Computed values

## Ta [Im-3m], P on Ta's site at the ⟨100⟩ edge dislocation, Burgers vector ⟨100⟩, line along ⟨011⟩, glide plane (011), one defect per 9.3 Å of line
DFT-PBEsol results
shortest interatomic distance to P in the bulk crystal: 2.79 angstrom
Löwdin charge of P in the bulk: -0.19 e

## carborundum [No. 216], P_C substitutional defect at a 30° Shockley partial with C core, Burgers vector 1/6⟨112⟩, line along ⟨110⟩, glide plane (111), core structure: glide set, with its core atoms paired along the line, one defect per 12.3 Å of line
DFT-r2SCAN results
P nearest-neighbour distance at the dislocation core (q = +1): 1.87 angstrom
Löwdin charge on P at the dislocation core in charge state +1: 0.27 e
distance of the lowest-energy site from the dislocation core centre, charge state +1: 0.5 angstrom
percentage excess in Voronoi volume, in the pristine core, at its preferred site in charge state +1: -3.5 %